Calculated properties

Calculations on the (001) surface of NbMoSi (Pnma) (4.0 Å film) with HSE06 yield a density of states N(E) averaged over approximately E_F ± 0.2 eV of 0.700 states/eV per atom.
With HSE06, we obtain for a neutral H interstitial in HfTi2C2N (I4mm) (30-atom cell, from the pure elements) (remark: doubtful: it includes the strain energy of another functional's geometry) a ΔE_f of 1.2 eV.